Computed values

When a 2D sheet of TlI (thallium iodide) [Cmcm, no. 63] (number of layers: 2) is calculated with r2SCAN meta-GGA, the E_vac − E_CBM is 2.57 eV. As measured, TlI (Cmcm) has an electron affinity of 3 eV.

When the (110) face of Cs2SiF6 (cesium hexafluorosilicate) [Fm-3m, no. 225] (9.4 Å slab) is calculated with HSE06@PBE, the E_vac − E_CBM is 1.15 eV.

We ran DFT-LDA on the (11-20) face of InGaAsBi [R3m, no. 160] (13.2 Å slab) and found that its E_vac − E_CBM is 4.38 eV.

We ran GGA-PBEsol on a 2D sheet of 1T-hafnium disulfide [P-3m1, no. 164] (number of layers: 1) and found that its E_vac − E_CBM is 5.32 eV.

When the (11-20) face of AlInScN3 [P3m1, no. 156] (9.4 Å slab) is calculated with rev-vdW-DF2, the E_vac − E_CBM is 4.05 eV.

We ran PBEsol+D3(BJ) on a 2D sheet of 2H ε-gallium selenide (number of layers: 2) and found that its E_vac − E_CBM is 4.15 eV. Measurements on GaSe (phase not stated) find an electron affinity of 3.35 eV.

When a 2D sheet of 1T-tin diselenide [P-3m1, no. 164] (number of layers: 1) is calculated with LAK, the E_vac − E_CBM is 5.01 eV. Measurements on SnSe2 (P-3m1) find an electron affinity of 5.18 eV (n-type).

We ran GGA-PBEsol on the (110) face of NaRbClI [P4mm, no. 99] (12.9 Å slab) and found that its E_vac − E_CBM is 1.93 eV.

We ran GGA-PBEsol on an iron atom occupying a titanium lattice site in a sheet of TiSSe (dopant: Fe, 8.33%) and found that its E_vac − E_CBM is 5.86 eV.

We ran PBE0@PBE on the (010) face of GaAl2P2As [Imm2, no. 44] (7.9 Å slab) (remark: doubtful: the step to a band edge, which was taken from another method's bands, may not hold here) and found that its E_vac − E_CBM is 3.61 eV.

We ran GGA-PBE on the (010) face of InScY2N4 [Cm, no. 8] (6.8 Å slab) and found that its E_vac − E_CBM is 3.05 eV.

We ran GGA-PBE on a 2D sheet of Janus PtSSe (number of layers: 1) (remark: doubtful) and found that its E_vac − E_CBM is 4.58 eV.